{"formula": "a-InGaZnO₄ obtained at a quenching rate of 270 K ps⁻¹", "case": "O atom (bonded to 1 In and 3 Zn; 3.93 Å from the defect) at an O vacancy (charge 0; the missing O was bonded to 2 In, 1 Ga and 1 Zn; nearest metals Zn at 1.8 Å, In at 1.9 Å, In at 2.7 Å, Ga at 3.3 Å and Ga at 3.5 Å)", "xc": "r²SCAN", "remark": "such values missed their lab check; a learned potential made the glass; includes a lasting rearrangement of the glass", "¹⁷O C_Q [MHz]": -2.60, "asymmetry ηQ of the quadrupole coupling tensor": 0.64}